Calculations on Li2O in Pnma with PBE0 yield a calculated E_g (direct) of 8.229 eV. Calculations on Rh6SnSb in Fm-3m, cubic with hybrid DFT (HSE06) yield a density of states within about 0.2 eV of the Fermi energy of 0.507 states/eV per atom. With AM05+U, we obtain for AcCuTeO6 in P312 a maximum atom-resolved spin moment of 0.908 μ_B. Calculations on MnBeZn2O4 in I-42m, tetragonal with DFT (r2SCAN) yield a mean atomic volume of 10.6 Å³/atom. Calculations on TlInBr3 in R3, rhombohedral with DFT (r2SCAN) yield an average electronic part of the relative permittivity of 4.580 and a direction-averaged n(0) of 2.140. Calculations on YSc2InN4 in Pmmm, orthorhombic ((010) biaxial strain, ε = +2.25%) with DFT (r2SCAN) yield an elastic strain energy of 13.61 meV/atom and an average in-plane stress (tensile positive) of 7.550 GPa. With DFT (PBEsol), we obtain for NaAgTiF6 in P312 (remark: doubtful) an orientationally averaged effective hole mass (harmonic average) of 8.351 mₑ. Calculations on Be2Cd2STe3 in Pmm2 with GLLB-SC yield a conduction-band effective mass of 0.18 mₑ. Calculations on K2CaMgAs2 in P-4m2 with vdW-DF3-opt1 (remark: without LO-TO splitting) yield a highest-frequency Γ mode without LO–TO splitting of 257 1/cm. With r2SCAN+rVV10, we obtain for ordered WS1.5Te0.5 in P3m1, trigonal (uniaxially strained by +2% along [11-20]) a mean atomic volume of 20.0 Å³/atom. With SCAN+rVV10, we obtain for RbAgInF6 in C2 a mean atomic volume of 18.6 Å³/atom. With DFT (PBEsol), we obtain for Ti3NbNi2 in Fmm2, orthorhombic (remark: without LO-TO splitting) a highest-frequency Γ mode without LO–TO splitting of 319 1/cm.